formula & space group & system & theory & remark & result & measured \\
\hline
NaCoSbO$_{4}$ & Imma, #74 & - & r2SCAN+U & - & net magnetic moment 0.00 μB per atom & - \\
Sr$_{2}$YRuO$_{6}$ & P2$_{1}$/c, #14 & - & hybrid DFT (HSE06) & - & net magnetic moment 0.00 μB per atom & - \\
Tl$_{2}$MgThS$_{4}$ & C2/c, #15 & - & hybrid DFT (HSE06) & - & computed band gap 2.13 eV & - \\
CaLu2O4 & Fd-3m & - & r2SCANh & - & computed least direct gap 5.23 eV; density 7.22 g/cm³; energy above competing phases 37 meV/atom & CaLu2O4 (CaFe2O4 type, Pnma): density 8.09 g/cm³ (single crystal, X-ray diffraction) \\
EuLu$_{2}$ZnAl$_{2}$ & I4/mmm, #139 & - & DFT (PBE) & - & volume 23.2 Å³ per atom & - \\
CdFe(CO3)2 & P-1 & - & r2SCAN+U & - & net magnetic moment 0.00 μB per atom & - \\
MnNiP & P$\bar{6}$2m, #189 & - & DFT (LDA) & - & volume 10.6 Å³ per atom & - \\
LaRhPtSi & Cmcm, #63 & - & DFT (r2SCAN) & - & formation energy -1.28 eV per atom & - \\
LuCrOSe$_{2}$ & C2/m, #12 & - & DFT (r2SCAN) & the magnetic order is undecided & net magnetic moment 0.60 μB per atom & - \\
pyrite-type PdAs$_{2}$ & - & compare: elements & DFT (PBEsol) & - & band gap in PBEsol 0.00 eV & - \\
RbScO2 & P63/mmc & - & hybrid DFT (HSE06) & - & computed least direct gap 5.55 eV; density 4.61 g/cm³ & - \\
KMoCl$_{4}$ & R3, #146 & - & DFT (r2SCAN) & - & density 2.67 g/cm³; energy above competing phases 11 meV/atom; cohesive energy 3.52 eV/atom & - \\